monoclinic HfO2, Ba–C defect pair (Ba_Hf–C_O), charge +2, at a 3-fold site of O, C1 symmetry, local vibrational mode: the highest of 3, mainly a stretch of O-C
functional: RPBE at r2SCAN's lattice
remark: its lab check passed, but had no case like this; the structure may be metastable in r2SCAN
harmonic wavenumber: 1309 cm-1

cleavage of the WO–NH2 bond in gas-phase WO(NH2)
functional: PBE0-D3(BJ)//ωB97X-D3(BJ)
remark: not checked against measurements; a ground state's spin is unsure
bond dissociation energy at 0 K: 4.09 eV

AlN (P63mc), wurtzite structure, in tension along [0001], other stresses relaxed
functional: r2SCAN
remark: on a coarse k-mesh that may miss the band edges
band gap (at r2SCAN's highest stress): 3.09 eV

(311) CoSi2 surface (Fm-3m), fluorite-type structure, 16.0 Å slab, relaxed in the 1×1 cell, cut between atomic planes 0.40 Å apart, with Co outermost on one side and Si on the other, on the side cut with Si outermost, for the Si atom 1.39 Å below the outermost atom
functional: r2SCAN
remark: may be of another magnetic state; r2SCAN probably overstates the clean faces' magnetism
outward displacement from the bulk site: 0.02 Å
lateral displacement from the bulk site: 0.02 Å
Bader charge: 0.44 e
shortest Si-Co distance: 2.252 Å

CaSi2 (R-3m), interstitial Ca
functional: PBEsol
remark: the same calculation in r2SCAN missed its lab check on diffusion in compounds
migration barrier (in the basal plane): 0.60 eV
activation energy of diffusion, formation plus migration (in the basal plane, stoichiometric crystal at 300 °C): 4.21 eV

aqueous conversion of [Fe(C4H5O6)(H2O)4]²⁺ (octahedral, sextet, ligand bound by 1 alcohol OH and 1 carboxyl O, protonated at alcohol O, carboxyl O and coordinated alcohol O) to [Fe(C4H5O6)(H2O)4]²⁺ (octahedral, sextet, ligand bound by 1 alcohol O and 1 carboxyl O, protonated at alcohol O and carboxyl O ×2), ligand, in any protonation state: L-tartrate
functional: ωB97M-V/SMD//B3LYP-D4 with 12 explicit outer waters and a learned potential's vibrations
remark: not checked against measurements; unsure by about 10 kJ/mol
standard Gibbs energy change at 25 °C: 5.0 kJ/mol

TiN(100) (clean surface), (1-ethyl-1,4-cyclohexadiene)(ethylbenzene)ruthenium adsorbed on a full inhibitor layer of pyridine (bound by pyridine → C5H4N* + ½ H2; 4.5 per nm²), less one molecule per cell,, 1.78 nm² supercell, gas pressure 10 Pa
functional: transition-state theory on optB88-vdW//r2SCAN+rVV10
remark: not checked against measurements; its electronic state is in doubt; with estimated vibrations
log10 of the equilibrium fractional coverage by the intact molecule, ignoring reactions (250 °C): -8.4

Ir(cyclo[C(CHCH3)CHCHCHCH]) adsorbed on Ir(111) precovered with 5.8 O per nm², periodic surface cell of 1.03 square nanometres
functional: optB88-vdW//rev-vdW-DF2
remark: the same calculation in rev-vdW-DF2 missed its lab check on clean surfaces
formation energy (against Ir(s), CH4(g) and H2(g)): 6.85 eV
change in adsorption energy from the clean surface (positive if weaker): 0.42 eV

hydroxylated wurtzite ZnO(0001) surface with 5.6 OH per nm² in bridge sites, O atom (in C2H5O3Zn; bonded to C and O) of the adsorbed product of the step O-ZnEt* + O3 → O-Zn(OOOEt)* (earlier: ZnEt2 binds at O-H and loses Et as C2H6), adsorbate coverage of 0.92 per nm²
functional: r2SCAN ΔSCF on r2SCAN+rVV10 geometries
remark: its lab check passed, but had no case like this; the slab has an unscreened polarization field; the product may have lower forms; less sure, as electrons probably drifted into a level that the hole pulls down
final-state (screening) part of the O 1s shift (relative to the substrate's own line): 0.96 eV

Ta (Im-3m), F–vacancy complex, vacancy creation plus F insertion beside 5 Ta, HF dissociating to supply F and give off H2
functional: PBEsol on rescaled r2SCAN geometries
remark: not checked against measurements
solution energy (without zero-point energy): 2.60 eV
solution energy (with zero-point energy from r2SCAN): 2.53 eV

isolated neutral Li–Hf diatomic system, collision: head-on, energy: CM frame, electronic state: lowest found
functional: scalar-relativistic LDA
remark: not checked against measurements
distance of closest approach (at 300 eV): 0.528 Å
distance of closest approach (at 1000 eV): 0.3451 Å
distance of closest approach (at 3000 eV): 0.2175 Å

half-monolayer (2×1) phase of O in triply coordinated sites on Mo(110), C atom (in C6H15O3Si; bonded to 2 H, O and C; one of 3 alike) of reacted Si(OEt)4 (split into C6H15O3Si (on Mo and O) and C2H5O (on Mo)), adsorbate coverage of 0.89 per nm²
functional: RPBE ΔSCF on r2SCAN+rVV10 geometries
remark: not checked against measurements; other products may be lower; the hole is probably overscreened in this small cell
core-level C 1s binding-energy shift (relative to C bonded to 2 H, O and C in gaseous Si(OEt)4, after adding the adsorbate-free surface's work function): -0.23 eV